{"compound": "methylated a-SiO₂ (SiOCH model) with 2.8 Si-CH₃ and 1.4 OH per nm²", "system": "reaction O-H* + Ru(cymene)(chd) → O-Ru(cymene)(chd·H)* (Ru(cymene)(chd) = (1,3-cyclohexadiene)(p-cymene)ruthenium), in-plane cell area 1.45 nm², pressure of the gas 10 Pa", "method": "transition-state theory on ωB97M-V//r2SCAN+rVV10", "remark": "r2SCAN+rVV10 missed its lab check on sticking probabilities; a lower path may exist; one patch of a glass that a learned potential made; the slab may have a lower form", "Arrhenius parameter Ea for the rate constant from the adsorbed state at 250 °C [eV]": 0.97, "log10 of the rate constant from the adsorbed state in s⁻¹ at 250 °C": 2.6, "log10 kr (reverse reaction, kr in s⁻¹) at 250 °C": 6.8, "lg(rf / s⁻¹) per site, reverse reaction excluded, T = 250 °C": -3.1}